Calculated properties

formula; symmetry; theory; remark; result
C6H4BaN2O5; P-1, triclinic; r²SCAN+rVV10 shifted to the HSE06 gap; -; "static refractive index n(0) 1.76; high-frequency dielectric constant ε_∞ 3.10; optical constant n at 589 nm 1.80; long-wavelength birefringence 0.266; birefringence at 589 nm 0.293; reciprocal dispersive power 26"
Ca2PdF6; Cmce; r²SCAN shifted to the HSE06 gap; -; "n_a(589 nm) 1.62; b-axis refractive index at 589 nm 1.56; refractive index along the c axis at 589 nm 1.56"
Sr3Pd2Au2Ge4; Immm; r2SCAN meta-GGA; -; E_form -0.75 eV atom⁻¹
Ru2RhPt; Pmma; r2SCAN meta-GGA; -; "hyperbolic spectral bandwidth Δ(ħω) 0.00 eV; mean imaginary part of the interband dielectric function from 800 to 2500 nm 92"
TlNbV2O8; Pnma, orthorhombic; r2SCAN meta-GGA; -; "convex hull distance ΔE_hull 0.0 meV atom⁻¹; E_coh 5.86 eV atom⁻¹; theoretical density 4.64 g/cm^3; formation energy per atom including spin-orbit coupling -2.462 eV atom⁻¹"
Tl2AuAsBr6; P1; r²SCAN+rVV10; -; "hole effective mass at 9° from [110] 0.46 mₑ; hole effective mass at 11° from [101] 1.7 mₑ; hole effective mass at 14° from [011] 3.9 mₑ"
KCaMnCl6; C2/c, monoclinic; r²SCAN+U+rVV10; -; "electron DOS mass m_de 8.2 mₑ; effective density of states in the conduction band at room temperature 5.9e+20 cm^-3; CB1–CB2 separation within the CBM spin channel 0.00 eV; energy of the opposite-spin conduction band minimum above the CBM 2.67 eV; effective mass (holes) 15 mₑ; valence band DOS mass 6.2 mₑ"
HfReSi; P-62m, hexagonal; r2SCAN meta-GGA; -; "ħω_p (intraband, unscreened) 2.35 eV; lowest bare plasma energy over all polarisations 1.77 eV; position of the lowest plasmon resonance 21.81 eV; absorptance averaged over the solar spectrum in the opaque limit 52 %; T_vis of a 10 nm film 16 %; hyperbolic spectral bandwidth Δ(ħω) 0.00 eV"
BaGa2Al; Pnma, orthorhombic; r2SCAN meta-GGA; -; average volume per atom 24.9 A^3/atom
Sc2RhPtAl4; Amm2, orthorhombic; r2SCAN meta-GGA; -; "ε_2^inter(3 eV) 12; ε_2^inter(5 eV) 9.4"
Ba2Ag2Zn15; R-3m, rhombohedral; r2SCAN meta-GGA; -; "L* 87; redness (a*) 0.00; b* -1; colour coordinate C* (CIELAB) 1"
BaCoF5; P212121, orthorhombic; r²SCAN+U; -; "minimum cobalt–fluorine bond distance d_min 1.84 Å; minimum barium–fluorine bond distance d_min 2.64 Å"
YMn3Al9; C2/m; r2SCAN meta-GGA; metallic, and in good metals electrons carry most of the heat; "K/G 1.30; speed of sound (longitudinal) 6.83 km/s; v_t 4.21 km/s; average sound speed v_avg 4.64 km/s; characteristic Debye temperature Θ 551 K; theoretical minimum κ_L 1.3 W m-1 K-1"
RbSr(CO3)F; P-6m2, hexagonal; r2SCAN meta-GGA; -; "shear elastic modulus 24.6 GPa; Young's modulus 63.3 GPa; Poisson ratio (ν) 0.29; theoretical density 3.60 g/cm^3; bulk modulus under hydrostatic loading 49.5 GPa; universal anisotropy 0.58"
Zr2Cu2Zn15; R-3m, rhombohedral; r2SCAN meta-GGA; -; "11 component of the elastic stiffness tensor in Voigt notation 210 GPa; 12 component of the elastic stiffness tensor in Voigt notation 79.5 GPa; 13 component of the elastic stiffness tensor in Voigt notation 63.2 GPa; 33 component of the elastic stiffness tensor in Voigt notation 213 GPa; 44 component of the elastic stiffness tensor in Voigt notation 63.7 GPa; 14 component of the elastic stiffness tensor in Voigt notation -2.6 GPa"
VFe2Pt; P4/mmm, tetragonal; r2SCAN meta-GGA; -; "size of the spin moment per vanadium atom with spin-orbit interaction included 2.01 Bohr magnetons; size of the spin moment per iron atom with spin-orbit interaction included 2.68 Bohr magnetons; net spin magnetisation including spin-orbit coupling 2.87 μB per formula unit"
Ti3PdPt2Zn2Al; Amm2, orthorhombic; r2SCAN meta-GGA; -; "Bader volume averaged over Ti sites 10.3 Å3; Bader volume averaged over Pd sites 21.6 Å3; Bader volume averaged over Pt sites 23.5 Å3; Bader volume averaged over Zn sites 13.9 Å3; Bader volume averaged over Al sites 8.2 Å3"
Sc2Rh5SnGe2; P4/mbm, tetragonal; r2SCAN meta-GGA; -; "ε_2^inter(3 eV) 16; ε_2^inter(5 eV) 8.2"
Hf2NiSb; P21/m, monoclinic; r2SCAN meta-GGA; -; "ħω_p 3.02 eV; rms electron group velocity at E_F 3.14 ×10⁵ m/s; interconnect figure of merit ρλ 18.4 ×10⁻¹⁶ Ω m²; plasma frequency along the direction where it is lowest 2.23 eV; maximum plasma frequency 4.02 eV; resistivity–mean free path product along the best axis 10.7 ×10⁻¹⁶ Ω m²"
Cm2S3; Pnma, orthorhombic; r2SCAN meta-GGA; -; shortest Cm–S bond length 2.80 Å
CaScSn; Pnma, orthorhombic; r2SCAN meta-GGA; -; N(E_F) with SOC 0.55 per eV per atom
Zr5Pb3Ge; P63/mcm, hexagonal; r2SCAN meta-GGA; -; K_0 109 GPa
C10H22Cl6Ga2Se2; P-1, triclinic; r²SCAN+rVV10; -; E_form -0.41 eV atom⁻¹
Ce2W3O12; C2/c, monoclinic; r²SCAN+U; -; total magnetic moment per atom 0.12 μB/atom